Within r²SCAN on r²SCAN+rVV10 geometries, a C atom (in C9H24N3Zr; bonded to 3 H and C; one of 3 alike) of the adsorbed product of the step O-H* + Zr(NEtMe)4 → O-Zr(NEtMe)3* + HNEtMe on hydroxylated α-Al2O3 (0001) facet with bridge-bonded OH at a surface concentration of 15.3/nm² (coverage 0.73 × 10¹⁴ cm⁻²) (remark: the product may have lower forms) is found to have a Q_Bader of C (ground state) of -0.01 e, a Q_Bader of C (final state, incl. core-hole charge) of -1.08 e, a Bader electron gain ΔN of the adsorbate in response to core ionization (overestimates the transferred charge) of 0.09 and a difference between the highest and lowest initial-state C 1s shifts of like atoms of 0.25 eV.
A C atom (bonded to 3 H and C; one of 3 alike) of intact adsorbed tBuNHNH2 on clean Cu(111) surface (coverage 1.14 × 10¹⁴ cm⁻²) was studied in r²SCAN on r²SCAN+rVV10 geometries (remark: the hole is probably overscreened in this small cell), where its Q_Bader of C (final state, incl. core-hole charge) equals -1.12 e and its Bader electron gain ΔN of the adsorbate in response to core ionization (overestimates the transferred charge) equals 0.44.
A C atom (in CF2; bonded to 2 F, and to O and Si of the surface) of reacted CF2 (inserted into a surface Si-O bond) on non-crystalline SiO2 carrying 4.1 fluorine atoms per nm² of surface (coverage 0.69 × 10¹⁴ cm⁻²) was studied in r²SCAN on r²SCAN+rVV10 geometries (remark: one small patch, and a learned potential made the glass; the surface is metastable, as it has a lower form; other products may be lower), where its Q_Bader of C (ground state) equals 1.20 e, its Q_Bader of C (final state, incl. core-hole charge) equals 0.55 e and its Bader electron gain ΔN of the adsorbate in response to core ionization (overestimates the transferred charge) equals 0.82.
A C atom (in a molecule with no bond to the surface; bonded to 3 H and N; one of 4 alike) of intact adsorbed SiMe2(NMe2)2 on Ru(0001) with one fcc-bound H atom per top-layer Ru atom (coverage 0.99 × 10¹⁴ cm⁻²) was studied in r²SCAN on r²SCAN+rVV10 geometries (remark: at best metastable, as a reacted form is lower), where its Q_Bader of C (ground state) equals 0.33 e, its Q_Bader of C (final state, incl. core-hole charge) equals -0.76 e and its Bader electron gain ΔN of the adsorbate in response to core ionization (overestimates the transferred charge) equals 0.27.
A C atom (bonded to 3 H and N, and to W of the surface) of intact adsorbed Ta(NMe2)5 on bare W(110) (coverage 0.88 per nm²) was studied in r²SCAN on r²SCAN+rVV10 geometries (remark: partly dissociated, with a bond stretched by over 18%; at best metastable, as a reacted form is lower), where its Q_Bader of C (ground state) equals 0.23 e, its Q_Bader of C (final state, incl. core-hole charge) equals -0.84 e and its Bader electron gain ΔN of the adsorbate in response to core ionization (overestimates the transferred charge) equals 0.64.
A C atom (in C5H5Ni; bonded to H, 2 C and Ni; one of 2 alike) of the adsorbed product of the step N-H* + NiCp2 → N-Ni(C5H5)* + CpH on (0001) face of beta-Si3N4 bearing 6.0 NH2 and 6.0 NH species per square nanometre (coverage 0.67 × 10¹⁴ cm⁻²) was studied in r²SCAN on r²SCAN+rVV10 geometries (remark: the product may have lower forms), where its Q_Bader of C (ground state) equals -0.19 e, its Q_Bader of C (final state, incl. core-hole charge) equals -1.22 e and its Bader electron gain ΔN of the adsorbate in response to core ionization (overestimates the transferred charge) equals 0.28.
Within r²SCAN, a pair made of As substituting for Si and S substituting for C (AsSi–SC) in 4H-silicon carbide (4H polytype, charge +1, on the Si site with 4 C at 1.89 to 1.90 Å and the C site with 4 Si at 1.88 to 1.90 Å, atom: C with 3 Si at 1.86 to 1.92 Å and 1 As at 1.92 Å, 1.9 Å from the defect) is found to have a QTAIM atomic charge of C in the ground state of -2.27 e and a Δq_Bader(C) relative to the pristine bulk of 0.46 e.